Computed values

Crystal & Symmetry & Case & Method & Remark & Result \\
\hline
ordered In$_{0.8}$Al$_{0.2}$P$_{0.8}$Sb$_{0.2}$ & #44 & ε$_{biax}$ = +1.5% in the (001) plane & hybrid DFT (HSE06) & - & onset of strong absorption (10 per μm) 2.404 eV; reflectance at 589 nm 31.36 %; refractive index at 589 nm 3.518; refractive index at 193 nm 1.417; extinction coefficient at 193 nm 2.555 \\
NaCuSe & Cmme & +1% biaxial strain in the (001) plane & DFT (r2SCAN) & doubtful: it relaxed to a cell whose proportions differ from the given one's by over 8% & onset of strong absorption (10 per μm) 3.227 eV; reflectance at 589 nm 17.11 %; refractive index at 589 nm 2.411; extinction coefficient at 589 nm 0.000; refractive index at 193 nm 1.522; extinction coefficient at 193 nm 1.484 \\